Simulation summary

Q: What does r²SCAN give for Ag$_6$ZnSn (Amm2)?
A: The density of states at the Fermi level is 0.27 per eV per atom.

Task: estimate the r²SCAN result for RhCu$_{11}$ (C2/m).
Answer: elastic stiffness constant C$_{11}$ 281 GPa, elastic stiffness constant C$_{12}$ 107 GPa, elastic stiffness constant C$_{13}$ 124 GPa, elastic stiffness constant C$_{22}$ 259 GPa, elastic stiffness constant C$_{23}$ 147 GPa and elastic stiffness constant C$_{33}$ 247 GPa

Q: What does r²SCAN give for Y$_5$Zn$_4$Al (P4/mmm)?
A: The mean atomic volume is 22.8 Å3/atom.

Q: What does r²SCAN give for La(OH)$_2$Cl (Pnma)?
A: The calculated VBM–CBM gap is 5.09 eV.

Task: estimate the r²SCAN result for Pd8BiSe2 (P-1).
Answer: Pd-4d N(E$_F$) per eV per Pd atom 0.37, Bi-6s N(E$_F$) per eV per Bi atom 0.063, Bi-6p N(E$_F$) per eV per Bi atom 0.43 and Se-4p N(E$_F$) per eV per Se atom 0.47

Q: What does r²SCAN give for BaCaGa$_4$ (Immm)?
A: The Ba-5d N(E$_F$) per eV per Ba atom is 0.47, the Ca-3d N(E$_F$) per eV per Ca atom is 0.33, the Ga-4s N(E$_F$) per eV per Ga atom is 0.010 and the Ga-4p N(E$_F$) per eV per Ga atom is 0.40.

Q: What does r²SCAN+U give for SrLaCrSnO$_6$ (Pc)?
A: The E$_{form}$ is -2.85 eV/atom.

Q: What does r²SCAN+rVV10 give for Sn6PTe3S2 (C2/m)?
A: The DOS at E$_F$ with SOC is 0.30 per eV per atom.

Q: What does r²SCAN give for Ca$_4$Cu$_3$Au (Pmm2)?
A: The d$_{NN}$(Cu–Cu) is 2.45 Å, the shortest Cu–Au bond length is 2.60 Å, the shortest Ca–Cu bond length is 2.97 Å and the shortest Ca–Au bond length is 3.10 Å.

Task: estimate the r²SCAN result for La$_3$CuGa$_3$Ge$_2$ (P$\bar{6}$2m).
Answer: Ge-4p N(E$_F$) per eV per Ge atom 0.36

Task: estimate the r²SCAN result for La2AgPtO6 (C2/m).
Answer: largest sphere-integrated spin magnetic moment 0.34 Bohr magnetons

Task: estimate the r²SCAN result for Pd$_5$InP (P4/mmm).
Answer: electric field gradient V$_{zz}$ at In 0.38 ×10²¹ V/m², η of the EFG at In 0.00, In quadrupolar coupling constant C$_Q$ (absolute value) 7.13 MHz and highest pure quadrupole resonance frequency of indium 1.19 MHz

Q: What does r²SCAN give for Ca$_5$In$_2$ (Ibam)?
A: The ε$_2$^inter(0.5 eV) is 31, the ε$_2$^inter(0.75 eV) is 33, the ε$_2$^inter(1 eV) is 32, the ε$_2$^inter(1.25 eV) is 30, the ε$_2$^inter(1.5 eV) is 29 and the ε$_2$^inter(2 eV) is 15.

Q: What does r²SCAN give for La$_{12}$Si$_6$Bi (Im$\bar{3}$)?
A: The average La Bader charge is 0.94 e, the average Si Bader charge is -1.51 e and the average Bi Bader charge is -1.87 e.

Q: What does r²SCAN give for WMoMn2P4 (P-6m2)?
A: The ε$_2$^inter(0.5 eV) is 43, the ε$_2$^inter(0.75 eV) is 39, the ε$_2$^inter(1 eV) is 34, the ε$_2$^inter(1.25 eV) is 23, the ε$_2$^inter(1.5 eV) is 21 and the ε$_2$^inter(2 eV) is 22.

Q: What does r²SCAN give for CaCuBN (P4/nmm)?
A: The shortest B–N bond length is 1.36 Å, the shortest Cu–B bond length is 2.24 Å and the shortest Ca–N bond length is 2.42 Å.

Q: What does r²SCAN give for TbDy$_2$YN$_4$ (P2/m)?
A: The b-axis electron effective mass is 0.18 m0, the conduction-band effective mass along the [10$\bar{1}$] axis is 0.19 m0 and the conduction-band effective mass along the [101] axis is 0.20 m0.

Task: estimate the r²SCAN result for Sc$_6$P$_5$ (C2/m).
Answer: CIELAB lightness 71, a* value 0.00, CIE b* 0.00 and metric chroma C*$_{ab}$ 1

Q: What does r²SCAN give for Bi2MgAlO6 (P21/c)?
A: The ρλ figure of merit along the worst transport axis is 66.9 ×10⁻¹⁶ Ω m² and the charge-current spin polarization P$_j$ is -3 %.

Task: estimate the r²SCAN result for MgPdCuSi (F$\bar{4}$3m).
Answer: CIELAB lightness 71, a* value -7, CIE b* -7 and metric chroma C*$_{ab}$ 10

Q: What does r²SCAN give for Sr$_3$PoO$_6$ (P2$_1$/c)?
A: The average Sr Bader charge is 1.62 e, the average Po Bader charge is 2.98 e and the average O Bader charge is -1.31 e.

Task: estimate the r²SCAN result for HfPd5P (P4/mmm).
Answer: electric field gradient V$_{zz}$ at Hf -0.43 ×10²¹ V/m², η of the EFG at Hf 0.00, Hf quadrupolar coupling constant C$_Q$ (absolute value) 34.9 MHz, highest pure quadrupole resonance frequency of hafnium 7.47 MHz, electric field gradient V$_{zz}$ at P 3.27 ×10²¹ V/m² and η of the EFG at P 0.00

Task: estimate the r²SCAN result for Ni3ZnB (nickel zinc boride) (Pmma, orthorhombic).
Answer: ε$_2$^inter(0.5 eV) 69, ε$_2$^inter(0.75 eV) 49, ε$_2$^inter(1 eV) 46, ε$_2$^inter(1.25 eV) 30, ε$_2$^inter(1.5 eV) 24 and ε$_2$^inter(2 eV) 19

Task: estimate the r²SCAN result for BaVS$_3$ (Cc).
Answer: elastic stiffness constant C$_{11}$ 58.0 GPa, elastic stiffness constant C$_{12}$ 28.7 GPa, elastic stiffness constant C$_{13}$ 15.7 GPa, elastic stiffness constant C$_{22}$ 55.7 GPa, elastic stiffness constant C$_{23}$ 20.7 GPa and elastic stiffness constant C$_{33}$ 97.3 GPa

Task: estimate the HSE06 result for C$_{15}$H$_{11}$ClN$_4$ (P$\bar{1}$).
Answer: calculated VBM–CBM gap 2.82 eV

Q: What does r²SCAN give for barytocalcite BaCa(CO$_3$)$_2$?
A: The electron effective mass for density of states calculations is 2.1 m0, the effective density of states for electrons at room temperature is 7.6e+19 per cm³, the energy of the next conduction band above the lowest one is 0.03 eV, the effective mass of holes is 3.0 m0, the valence-band density-of-states effective mass is 3.7 m0 and the valence-band effective DOS at room temperature is 1.8e+20 per cm³.

Q: What does r²SCAN give for Cu2MnGaSe4 (I-4)?
A: The calculated band gap E$_g$ of the nonmetallic spin channel is 1.67 eV.

Task: estimate the r²SCAN result for Mg3NbPt12 (P4/mmm).
Answer: ρλ figure of merit along the worst transport axis 19.5 ×10⁻¹⁶ Ω m²

Task: estimate the r²SCAN result for Ta$_5$NbMo$_4$ (P4/mmm).
Answer: density of states at the Fermi level 0.85 per eV per atom

Task: estimate the r²SCAN result for ZrZnPN (R$\bar{3}$m).
Answer: mean atomic volume 15.1 Å3/atom

Task: estimate the r²SCAN result for ScHfPt$_4$Ga$_2$ (P$\bar{6}$m2).
Answer: E$_{form}$ -1.09 eV/atom

Q: What does r²SCAN give for SrY$_2$Al$_9$ (R$\bar{3}$m)?
A: The plasma frequency ω$_p$ is 3.48 eV, the root-mean-square Fermi velocity is 5.20 ×10⁵ m/s, the ρλ is 22.3 ×10⁻¹⁶ Ω m², the lowest plasma frequency ω$_p$ is 3.24 eV, the largest principal value of ω$_p$ is 3.59 eV and the ρ$_{0λ}$ along the best axis is 21.0 ×10⁻¹⁶ Ω m².